Zr3IrPtAuZn3 (#174) / r2SCAN (remark: metallic, and in good metals electrons carry most of the heat) / K/G 2.63 / longitudinal speed of sound 4.55 km/s / shear wave velocity 2.29 km/s / Debye velocity 2.56 km/s / θ_Debye 294 K / κL,min 0.75 W/m·K
WCoRh2 (#38) / r2SCAN / average Bader charge of W 0.99 e / average Bader charge of Co 0.06 e / average Bader charge of Rh -0.52 e
KCuSbBr6 (#5) / r2SCAN+rVV10 shifted to the HSE06 gap / long-wavelength refractive index 2.10 / ε_inf 4.40 / n(589 nm) 2.12 / optical birefringence (λ → ∞) 0.135 / Δn at 589 nm 0.263 / energy at which direct absorption first reaches 1 per micrometre 1.48 eV
Sc6Mg3O (R-3m) / r2SCAN / d ln M/d ln V 0.30 / bulk modulus (K) 58.1 GPa